Computed values

[RPBE] ruthenium aluminide (RuAl) (Pm-3m, #221), Ge_{Al} defect (remark: not checked against measurements): defect formation energy relative to the lowest-energy Ge site at the Ru-rich limit where a native defect becomes spontaneous = 0.00 eV, defect formation energy relative to the lowest-energy Ge site at the Al-rich limit where a native defect becomes spontaneous = 0.00 eV, formation energy above that of the most favorable Ge site, for chemical potentials at the middle of their allowed range = 0.00 eV
[r2SCAN] copper dialuminide (CuAl2) (I4/mcm, #140), Ge_{Cu} defect (remark: not checked against measurements): defect formation energy relative to the lowest-energy Ge site at the Cu-rich limit where a native defect becomes spontaneous = 1.24 eV, defect formation energy relative to the lowest-energy Ge site at the Al-rich limit where a native defect becomes spontaneous = 0.00 eV, formation energy above that of the most favorable Ge site, for chemical potentials at the middle of their allowed range = 0.58 eV